First-principles data

formula  symmetry  case  functional  remark  result  lab value
Sb4SeSTe4  Pm  2D slab, 1 layer  optB88-vdW  -  energy of cleavage 0.36 J m⁻²  -
Hf2CSi  Pmn21  -  PBE  -  electronic density of states near the Fermi level (within about 0.2 eV) 0.441 states/eV per atom  -
AlIn2ScO6  Cm  neutral Al_{In} (6-fold site), 30-atom cell, from the pure elements  PBE  doubtful  E_form -3.09 eV  -
monoclinic KH2N  P21/m  -  PBE  -  electron effective mass 0.45 mₑ  -
ZnSc2SiO6  P21/c  neutral V_{Si}, 40-atom cell, from the pure elements  optB88-vdW  doubtful: it includes the strain energy of another functional's geometry  E_form 12.77 eV  -
HfZrN2  P4/nmm  Sn substituting for Hf (site 1 of 2), 25% Sn  PBE  -  electronic density of states near the Fermi level (within about 0.4 eV) 0.276 states/eV per atom  -
MnNiF4  Cmmm  neutral Mn vacancy, 24-atom cell  PBEsol  -  total magnetic moment per cell 5.001 μ_B; maximum spin magnetic moment on a single atom 4.322 μ_B  -
Ga4AlP5  I-4  (100) surface, 17.4 Å film  PBEsol  -  electron affinity (EA) 3.54 eV  -
Ta4Se5S3  -  sheet  r²SCAN  -  electronic density of states near the Fermi level (within about 0.4 eV) 0.541 states/eV per atom  -
IrWO4 (001) surface  P21/c  10.4 Å film  PBEsol  -  average nearest-neighbor distance ⟨dNN⟩ 1.895 Å; height difference between the highest and lowest nuclei in the film 9.042 Å; shortest interatomic distance 1.816 Å  -
Pb3SnSe4  Pm-3m  -  PET-OMAD-S (machine-learned potential)  -  incompressibility 48 GPa  -
BN (boron nitride)  P-6m2  2D slab, 4 layers  rev-vdW-DF2  doubtful  electron affinity (EA) 1.75 eV  BN (cubic, F-43m): electron affinity = -0.3 eV
Ga3AlAs4 (010) surface  Cm  6.0 Å film  HSE06@PBE  -  calculated lowest direct band-gap energy E_dir 1.494 eV  Ga0.75Al0.25As (alloy, F-43m): band gap = 1.81 eV (film, 300 K, direct, reflectivity)
MoO2Br2  -  sheet  LDA  -  electron affinity (EA) 6.18 eV  -
Al2RhIr (110) surface  P4/mmm  8.4 Å film  r²SCAN  -  vacuum work function 5.02 eV  -
WTaO4 (100) surface  Cmmm  10.5 Å film  PBE  -  electronic density of states near the Fermi level (within about 0.2 eV) 0.441 states/eV per atom  -
MoC (molybdenum monocarbide)  P63/mmc  (10-10) face, 7.6 Å film  rVV10  -  vacuum work function 4.80 eV  MoC (phase not stated): work function = 3.8 eV
Ti4LiNaO8  F-43m  -  PBE  -  cell volume per atom 11.3 A^3/atom  -
ZnSn3O4  Amm2  -  PBE+D3(BJ)  -  cell volume per atom 17.4 A^3/atom  -
NiAs-type nickel(II) telluride  -  -  PBE  -  electronic density of states near the Fermi level (within about 0.2 eV) 0.600 states/eV per atom  -
TaHf2S5Se  P3m1  neutral V_{S} (site 5 of 5), 36-atom cell  PBE+D3(BJ)  -  electronic density of states near the Fermi level (within about 0.4 eV) 0.246 states/eV per atom  -
SnFe3  Fm-3m  -  PBEsol  -  ΔHf 0.04 eV/atom  -
Al2NiTa (100) surface  I-4m2  3.8 Å film  vdW-DF2  -  vacuum work function 3.79 eV  -
ZnWO4  P2/c  (001) surface, 10.0 Å film  HSE06@PBE  -  electron affinity (EA) 3.91 eV  -